{"compound": "non-crystalline Al2O3 carrying 7.2 OH per nm² of surface", "system": "surface Al atom (bonded to 4 O, and to O of the adsorbate; 1.5 Å below the adsorbate-free surface's top heavy atom) beside reacted HCHO (turned into CH3O2 (with OH from the slab, on Al)), coverage 0.90 per nm²", "method": "r2SCAN ΔSCF on r2SCAN+rVV10 geometries", "remark": "one small patch, and a learned potential made the glass; the surface is metastable, as it has a lower form; its calibration, in a metal, may not carry over; other products may be lower", "core-level Al 2p3/2 binding energy (from the vacuum level of the adsorbate-free surface, calibrated to one measured line) [eV]": 79.65}